Computed values

Task: estimate the r²SCAN+rVV10 result for the KMgF<sub>3</sub>(100)/NaMgAs(001) interface.
Answer: work of separation 0.464 J/m², shortest film–substrate distance 2.29 Å and interface dipole potential -0.263 eV

Q: What does r²SCAN+rVV10 give for the PdAs<sub>2</sub>(110)/BaSnO<sub>3</sub>(110) interface, fit 2 (remark: this method failed a lab check: work of separation)?
A: The work of separation is 1.39 J/m².

Q: What does r²SCAN+rVV10 give for the MgO(100)/BaZnO<sub>2</sub>(10-12) interface, fit 2?
A: The work of separation is 0.940 J/m², the shortest film–substrate distance is 2.01 Å and the interface dipole potential is 0.448 eV.

Q: What does r²SCAN+rVV10 give for the CoPt(100)/t-HfO<sub>2</sub>(100) interface (remark: this method failed a lab check: work of separation)?
A: The work of separation is 2.19 J/m².